DFT results

## Lu4CS3 [I4/mmm]
PBEsol results
bulk elastic modulus: 112 GPa